First-principles data

At the one-shot HSE06 on r2SCAN+rVV10 orbitals and geometries level, a free-standing (100) film of 6 cation layers cut from polar orthorhombic (Pca21) HfO2 (polar axis c, 1×2 cell, bare, doped with 1 La for Hf and 1 F for O per 51 Å² cell, dopants in the middle layers) (remark: not checked against measurements) shows a La dopant solution energy vs. hexagonal La₂O₃ and HF taken in and monoclinic HfO₂ and H₂O expelled of -0.112 eV per La.
At the r2SCAN+rVV10 level, a free-standing ZrO₂ slab (parent phase: polar orthorhombic Pca21, orientation: (001), cation layers: 6) (polar axis c, 1×2 cell, with 2 × (OH⁻ added on the positive face and H⁺ added on the negative face), doped with 1 La for Zr and 1 F for O per 53 Å² cell, dopants in the outermost cation layer at the polarization's positive face) (remark: not checked against measurements) shows a La dopant solution energy vs. hexagonal La₂O₃ and HF taken in and monoclinic ZrO₂ and H₂O expelled of -2.292 eV per La.
At the PBEsol on r2SCAN+rVV10 geometries level, a T-phase (P42/nmc) Hf₀.₅Zr₀.₅O₂ (101) film with 6 layers of metal ions and vacuum on both sides (indexed on a 3.6 × 3.6 × 5.2 Å cell, Hf and Zr in alternate planes, 1×2 cell, bare, doped with 2 La for Hf and 1 O vacancy per 90 Å² cell, dopants in the middle layers) (remark: not checked against measurements; the doped film is only metastable) shows a La dopant formation energy with hexagonal La₂O₃ as source and monoclinic HfO₂ as sink of 0.038 eV per La.